Calculated properties

crystalline Hf3YN4/a-Al2O3 stack, with 7 O/nm² at the interface by r2SCAN with HSE06 band edges (remark: a learned potential made the glass; doubtful) → EF − Ev at the interface 3.566 eV